DFT results

| Compound | Space group | Case | Method | Remark | Result |
|---|---|---|---|---|---|
| MoW2O9 | Cmmm | - | GGA-PBE | - | longest distance from O to its first shell of neighbours 1.918 Å |
| Ga3InO6 | Cm | +1.6% uniaxial strain along [001] | GGA-PBE | - | longest distance from O to its first shell of neighbours 2.229 Å; mean transverse strain -0.524 % |
| magnesium niobate | Pbcn | - | GGA-PBEsol | - | longest distance from O to its first shell of neighbours 2.289 Å |
| aluminium niobate | P21/c | at 9 GPa | GGA-PBEsol | - | longest distance from O to its first shell of neighbours 2.012 Å; change in volume -3.287 % |
| ZrTi3O8 | P2/m | -2% biaxial strain in the (010) plane | r²SCAN | - | longest distance from O to its first shell of neighbours 2.081 Å; strain normal to the (010) plane 1.467 % |
| NbTaO5 | Pmm2 | -1% biaxial strain in the (001) plane | GGA-PBE | - | longest distance from O to its first shell of neighbours 2.148 Å; strain normal to the (001) plane 0.726 % |
| β-dipotassium carbonate | - | +0.5% uniaxial strain along [010] | r²SCAN | - | longest distance from O to its first shell of neighbours 1.297 Å; mean transverse strain -0.189 % |
| VTiO4 | P21/m | -2% uniaxial strain along [010] | GGA-PBEsol | - | longest distance from O to its first shell of neighbours 1.997 Å; mean transverse strain 0.373 % |
| Na4TeO5 | P-1 | +1.2% biaxial strain in the (001) plane | GGA-PBEsol | - | longest distance from O to its first shell of neighbours 2.088 Å; strain normal to the (001) plane -0.542 % |
| MnCrO4 | Cmmm | at 15 GPa | GGA-PBEsol | - | longest distance from O to its first shell of neighbours 1.851 Å; change in volume -5.164 % |
| CaBa2B2O6 | C2/m | -3% biaxial strain in the (001) plane | GGA-PBEsol | - | longest distance from O to its first shell of neighbours 1.386 Å; strain normal to the (001) plane 3.763 % |
| beta-Li2TiO3 | C2/c | +2% biaxial strain in the (100) plane | GGA-PBE | - | longest distance from O to its first shell of neighbours 2.316 Å; strain normal to the (100) plane -1.304 % |
| BaPbZr2O6 | Amm2 | -3% biaxial strain in the (100) plane | GGA-PBEsol | - | longest distance from O to its first shell of neighbours 2.381 Å; strain normal to the (100) plane 1.824 % |
| TiGeO4 | P21/c | -3% uniaxial strain along [100] | GGA-PBEsol | - | longest distance from O to its first shell of neighbours 1.958 Å; mean transverse strain 0.984 % |
| Al2ScInO6 | P21/c | +0.5% biaxial strain in the (001) plane | GGA-PBE | - | longest distance from O to its first shell of neighbours 1.854 Å; strain normal to the (001) plane -0.271 % |
| MoWO6 | P21 | +2.25% shear strain between [100] and [010] | GGA-PBEsol | doubtful | longest distance from O to its first shell of neighbours 1.912 Å |
| monoclinic H2CdO2 | - | +1% uniaxial strain along [100] | GGA-PBEsol | doubtful | longest distance from O to its first shell of neighbours 1.016 Å |
| TiSi2O6 | C2 | -1.5% biaxial strain in the (001) plane | GGA-PBE | - | longest distance from O to its first shell of neighbours 1.816 Å; strain normal to the (001) plane 0.315 % |
| Sn3GeO4 | Cm | +1% uniaxial strain along [001] | rev-vdW-DF2 | - | longest distance from O to its first shell of neighbours 2.237 Å; mean transverse strain -0.344 % |
| HgPtO2 | P21/c | +2% uniaxial strain along [010] | GGA-PBEsol | - | longest distance from O to its first shell of neighbours 2.149 Å; mean transverse strain -0.798 % |
| VOF | P21/c | -0.5% uniaxial strain along [001] | GGA-PBEsol | - | longest distance from O to its first shell of neighbours 2.033 Å; mean transverse strain 0.172 % |
| tantala | Pmmn | -1.5% uniaxial strain along [010] | GGA-PBE | - | longest distance from O to its first shell of neighbours 2.190 Å; mean transverse strain 0.519 % |
| CdZn2O3 | Cmc21 | -1% biaxial strain in the (001) plane | GGA-PBE | - | longest distance from O to its first shell of neighbours 2.237 Å; strain normal to the (001) plane 1.035 % |
| theta-aluminum oxide | C2/m | -1.6% biaxial strain in the (001) plane | GGA-PBEsol | - | longest distance from O to its first shell of neighbours 1.976 Å; strain normal to the (001) plane 0.976 % |
| scandium tantalate | Pnc2 | +1.6% uniaxial strain along [001] | GGA-PBEsol | - | longest distance from O to its first shell of neighbours 2.162 Å; mean transverse strain -0.479 % |
| hafnium titanate | Pmn21 | - | GGA-PBE | - | longest distance from O to its first shell of neighbours 2.092 Å |
| Hf2ZrNbO8 | Pmm2 | - | GGA-PBE | - | longest distance from O to its first shell of neighbours 2.075 Å |
| Mn2OS | P21/m | -0.8% biaxial strain in the (100) plane | GGA-PBEsol | - | longest distance from O to its first shell of neighbours 2.176 Å; strain normal to the (100) plane 0.727 % |
| scandium aluminate | C2/m | -2.25% uniaxial strain along [100] | GGA-PBEsol | - | longest distance from O to its first shell of neighbours 1.793 Å; mean transverse strain 0.581 % |
| GaNbO4 | Cmmm | +0.5% biaxial strain in the (001) plane | GGA-PBE | - | longest distance from O to its first shell of neighbours 2.115 Å; strain normal to the (001) plane -0.249 % |
| Hf3GeO8 | Cmmm | at 3 GPa | r²SCAN | - | longest distance from O to its first shell of neighbours 2.533 Å; change in volume -1.109 % |
| GeSiO4 | Fmmm | at 3 GPa | GGA-PBE | - | longest distance from O to its first shell of neighbours 1.740 Å; change in volume -2.620 % |